{"compound": "TlSe-type In0.5Ga0.5Se", "space_group": "#140", "system": "(100) surface, 4.0 Å film", "method": "r²SCAN+D3(BJ)-ATM", "CBM depth below vacuum [eV]": 5.24}
{"compound": "Fe2AgAl3", "space_group": "#123", "method": "MACE-MPA-0 (machine-learned potential)", "G_VRH [GPa]": 62.51, "VRH-averaged elastic modulus E [GPa]": 162.2, "single-crystal elastic constant C11 [GPa]": 207.8, "single-crystal elastic constant C12 [GPa]": 98.57, "single-crystal elastic constant C13 [GPa]": 112.3, "single-crystal elastic constant C33 [GPa]": 151.2}
{"compound": "Sc2TaV5Ru8", "space_group": "#139", "method": "DFT (r2SCAN)", "average DOS within approximately ±0.4 eV of the Fermi level [states/eV per atom]": 1.141, "energy relative to the composition-weighted average of ScV3Ru4 and ScTa3Ru4 in their P4/mmm forms [meV/atom]": 5.650}
{"compound": "Mg2RuCoSb2", "space_group": "#15", "method": "PBEsol+DMFT", "maximum dynamically screened moment of a d shell in the paramagnetic state [μB]": 0.374, "instantaneous d-shell moment (maximum over sites) [μB]": 1.389}
{"compound": "MgNi4Al8", "space_group": "C2/m", "system": "neutral Mg-on-Ni antisite, 26-atom cell", "method": "DFT (r2SCAN)", "average outward movement of the atoms coordinating the defect site [angstrom]": 0.084, "largest atomic shift in the host crystal [angstrom]": 0.134}
{"compound": "W", "space_group": "Pm-3n", "system": "La substituting for W (14-fold site), 1 in 32", "method": "DFT (r2SCAN)", "lattice constant a [angstrom]": 5.087, "average distance from the dopant site to its 14 nearest neighbors [angstrom]": 3.022, "per-atom volume change ΔV/V_0 [%]": 2.053}
{"compound": "In3PAsSb", "space_group": "#115", "system": "neutral native indium interstitial, 24-atom cell, from the pure elements", "method": "DFT (r2SCAN)", "remark": "doubtful", "formation enthalpy [eV]": 2.07}
{"compound": "In4Se3S2", "space_group": "C2/m", "system": "Si substituting for In (next to 3 S and 3 Se), 1 in 12", "method": "DFT (r2SCAN)", "average DOS within approximately ±0.4 eV of the Fermi level [states/eV per atom]": 0.221}
{"compound": "Cs4RuO4", "space_group": "#87", "system": "(001) surface, 8.8 Å film", "method": "DFT (PBEsol)", "remark": "not the ground state", "CBM depth below vacuum [eV]": 1.75}
{"compound": "RuPdZnGa", "space_group": "#216", "system": "(110) surface, 6.4 Å film", "method": "DFT (PBEsol)", "average DOS within approximately ±0.2 eV of the Fermi level [states/eV per atom]": 0.684}
{"compound": "La3Co2Ga3", "space_group": "#12", "system": "(010) surface, 4.4 Å film", "method": "PBEsol+DMFT", "maximum dynamically screened moment of a d shell in the paramagnetic state [μB]": 0.059, "instantaneous d-shell moment (maximum over sites) [μB]": 1.376, "effective mass enhancement": 1.084}
{"compound": "ordered Sr0.2Ca0.8O", "space_group": "#12", "method": "DFT (LDA)", "computed direct gap E_g,dir [eV]": 3.652}
{"compound": "InAl5N4P2", "space_group": "#8", "system": "neutral oxygen interstitial defect, 36-atom cell", "method": "TASK", "average DOS within approximately ±0.4 eV of the Fermi level [states/eV per atom]": 0.073}
{"compound": "MgZr3Ni8", "space_group": "#8", "system": "neutral nickel vacancy defect (site 4 of 4), 36-atom cell, from the pure elements", "method": "PET-OMat-S (machine-learned potential)", "formation enthalpy [eV]": 2.21}
{"compound": "Ni3AgSn3", "space_group": "#8", "method": "HISS", "computed band gap E_g [eV]": 0.00}
{"compound": "TaMoAs2", "space_group": "#164", "method": "DFT (PBEsol)", "average DOS within approximately ±0.4 eV of the Fermi level [states/eV per atom]": 0.431}
{"compound": "CsRb3Na2As2", "space_group": "#156", "method": "DFT (PBEsol)", "V/N [Å³/atom]": 36.0}
{"compound": "CoAgCu2", "space_group": "R3m", "system": "(11-20) surface, 5.2 Å film", "method": "DFT (PBEsol)", "average DOS within approximately ±0.2 eV of the Fermi level [states/eV per atom]": 0.754, "spin polarization around the Fermi energy [%]": -47.54, "max. atomic spin moment m_s [μB]": 1.849}
{"compound": "CrCo3", "system": "slab cut parallel to the (0001) plane, about 8 Å thick, with Ni for the outermost Co", "method": "DFT (LDA)", "remark": "doubtful", "work function φ [eV]": 5.39}
{"compound": "Ge3AsP2", "space_group": "#12", "system": "aluminum-on-germanium substitution (next to 1 Ge and 3 P), 1 in 18", "method": "rVV10", "energy of substitution [eV]": -0.50}
{"compound": "LiHTe", "space_group": "#26", "method": "r²SCAN+D4", "computed direct gap E_g,dir [eV]": 2.293}
{"compound": "MnFePd2Ni4", "space_group": "#6", "method": "DFT (PBEsol)", "lattice constant a [angstrom]": 7.254, "cell length b [angstrom]": 3.625, "c-axis lattice parameter [angstrom]": 8.114, "conventional unit-cell parameter β [°]": 116.5}
{"compound": "TaMo3CN3", "space_group": "#156", "system": "neutral carbon vacancy defect, 32-atom cell", "method": "DFT (r2SCAN)", "average outward movement of the atoms coordinating the defect site [angstrom]": 0.030, "largest atomic shift in the host crystal [angstrom]": 0.078}
{"compound": "Mg2CdHgSe4", "space_group": "#156", "system": "(11-20) surface, 4.3 Å film", "method": "DFT (PBEsol)", "CBM depth below vacuum [eV]": 3.71}
{"compound": "Al2NP", "space_group": "#160", "system": "neutral aluminum vacancy defect (4-fold site), 52-atom cell, from the pure elements", "method": "rev-vdW-DF2", "remark": "doubtful", "formation enthalpy [eV]": 1.80}
{"compound": "Hf2CN4", "space_group": "#164", "method": "hybrid DFT (HSE06)", "computed band gap E_g [eV]": 3.53}
{"compound": "Ca2RhZn3", "space_group": "#194", "method": "DFT (PBEsol)", "V/N [Å³/atom]": 18.2}
{"compound": "Ga7P2As2Sb3", "space_group": "Cm", "method": "DFT (r2SCAN)", "computed HOMO-LUMO gap [eV]": 0.000}
{"compound": "ordered MoS0.6Se1.4", "space_group": "#8", "method": "DFT (LDA)", "remark": "doubtful", "average electron effective mass [m₀]": 0.63}
{"compound": "Y8BiTe4Se3", "space_group": "#166", "system": "neutral native selenium interstitial, 32-atom cell", "method": "r²SCAN+D3(BJ)-ATM", "average DOS within approximately ±0.4 eV of the Fermi level [states/eV per atom]": 0.408}
{"compound": "Ag6GeSO8", "space_group": "I41/amd", "system": "W substituting for Ag (5-fold site), 1 in 12", "method": "PBEsol0", "remark": "doubtful: the run may have ended in a false, metastable or unconverged electronic or spin state", "computed HOMO-LUMO gap [eV]": 0.000}
{"compound": "BaPbHf2O6", "space_group": "Imm2", "method": "DFT (LDA)", "formation enthalpy [eV atom⁻¹]": -3.44}